Crystal  Space group  Case  Functional  Remark  Result
Mo₂S₃Te  #1  -  PBE+D3(BJ)  -  cell parameter a 3.231 Å; b lattice parameter 5.560 Å; lattice parameter c 13.05 Å
HfZrSi₂O₈  #82  Ge-for-Si substitution (Ge_{Si}) (site 1 of 2), 1-in-4 replacement  PBE  -  cell parameter a 4.792 Å; lattice parameter c 10.60 Å; mean dopant–neighbour distance over the 4 closest atoms 1.769 Å; atomic volume change ΔΩ/Ω0 1.651 %
GeSi₃  #10  -  PBE  -  cell parameter a 6.782 Å; b lattice parameter 3.922 Å; lattice parameter c 6.786 Å
SnSi₂Ge₃  #156  In-for-Sn substitution (In_{Sn}), 1-in-4 replacement  PBEsol  -  cell parameter a 4.024 Å; lattice parameter c 10.07 Å; mean dopant–neighbour distance over the 4 closest atoms 2.566 Å; atomic volume change ΔΩ/Ω0 -0.521 %
CoPt2Cu  Pmmm  -  PBEsol  -  cell parameter a 2.707 Å; b lattice parameter 3.584 Å; lattice parameter c 5.411 Å
sodium trisulfide  #36  -  r2SCAN  -  cell parameter a 6.905 Å; b lattice parameter 9.014 Å; lattice parameter c 6.789 Å; density ρ 2.234 g/cc; mean distance to the closest neighbouring atom 2.408 Å; average S nearest-neighbor distance 2.087 Å
TiMoCoAl₅  #123  Sc-for-Mo substitution (Sc_{Mo}), 1-in-4 replacement  PBE  doubtful  cell parameter a 3.811 Å; lattice parameter c 8.394 Å; mean dopant–neighbour distance over the 12 closest atoms 2.924 Å; atomic volume change ΔΩ/Ω0 3.572 %
In₅AlAs₆  #1  P-for-As substitution (P_{As}) (site 4 of 6), 1-in-12 replacement  r2SCAN  -  cell parameter a 4.255 Å; b lattice parameter 7.371 Å; lattice parameter c 11.25 Å; mean dopant–neighbour distance over the 4 closest atoms 2.545 Å; atomic volume change ΔΩ/Ω0 -0.828 %
InGaN₂  #8  -  r2SCAN  -  cell parameter a 12.46 Å; b lattice parameter 3.346 Å; lattice parameter c 7.959 Å
TiP-type zirconium monoarsenide  #194  Si-for-As substitution (Si_{As}) (site 1 of 2), 1-in-16 replacement  PBEsol  -  cell parameter a 3.778 Å; lattice parameter c 12.84 Å; mean dopant–neighbour distance over the 6 closest atoms 2.615 Å; atomic volume change ΔΩ/Ω0 -0.125 %
CdGa₂  #164  Zn-for-Ga substitution (Zn_{Ga}), 1-in-18 replacement  PBE  -  cell parameter a 3.161 Å; lattice parameter c 6.972 Å; mean dopant–neighbour distance over the 12 closest atoms 3.022 Å; atomic volume change ΔΩ/Ω0 -1.139 %
TaMo₃N₄  #164  -  PBEsol  -  cell parameter a 2.846 Å; lattice parameter c 11.41 Å; density ρ 10.89 g/cc; mean distance to the closest neighbouring atom 2.156 Å; closest atom–atom distance 2.133 Å
TaNb₂N₃  #187  vanadium-for-Ta substitution, 1-in-4 replacement  PBEsol  -  cell parameter a 2.917 Å; lattice parameter c 8.532 Å; mean dopant–neighbour distance over the 6 closest atoms 2.174 Å; atomic volume change ΔΩ/Ω0 -1.609 %
InGaS2  P-6m2  -  PBE+D3(BJ)  -  cell parameter a 3.727 Å; lattice parameter c 15.84 Å
hafnium oxysulfide  #198  Cl-for-O substitution (Cl_{O}), 1-in-8 replacement  PBEsol  -  cell parameter a 5.735 Å; mean dopant–neighbour distance over the 3 closest atoms 2.432 Å; atomic volume change ΔΩ/Ω0 4.706 %
C15 ZrMo2  Fd-3m  Hf substituting for Zr, 1 in 8  PBE  -  cell parameter a 7.606 Å; mean dopant–neighbour distance over the 16 closest atoms 3.184 Å; atomic volume change ΔΩ/Ω0 -0.191 %